Calculated properties

Within r2SCAN ΔSCF on r2SCAN+rVV10 geometries, a surface Hf atom (bonded to 6 O, and to O of the adsorbate; 1.3 Å below the adsorbate-free surface's top heavy atom) beside the adsorbed product of the step MoO2Cl2 → MoO2Cl* + Cl* on clean (-111)-oriented monoclinic HfO2 surface (surface concentration Γ = 0.76 nm⁻²) (remark: its lab check passed, but had no case like this; the product may have lower forms; less sure for a transition metal in a compound) is found to have a Hf 4f7/2 chemical shift referenced to the substrate's own Hf 4f7/2 line of 0.23 eV, a Hf 4f7/2 initial-state shift vs. the substrate line of 0.17 eV and a Hf 4f7/2 final-state shift vs. the substrate line of 0.06 eV.